DFT results

AuAg4 [R-3m, #166], (10-11) facet, 4.9 Å thick layer
functional: PBEsol
electronic DOS in a window of about ±0.2 eV centered on the Fermi energy: 0.274 states/eV per atom

Sc2N [P63mc, #186], (11-20) facet, 6.4 Å thick layer
functional: HISS
electronic DOS in a window of about ±0.2 eV centered on the Fermi energy: 0.747 states/eV per atom

Pt2Pd3Cu [P4/mmm, #123], (101) facet, 10.7 Å thick layer
functional: TASK
electronic DOS in a window of about ±0.2 eV centered on the Fermi energy: 1.338 states/eV per atom

La2IrPd [Amm2, #38], (010) facet, 5.9 Å thick layer
functional: optB88-vdW
electronic DOS in a window of about ±0.2 eV centered on the Fermi energy: 0.632 states/eV per atom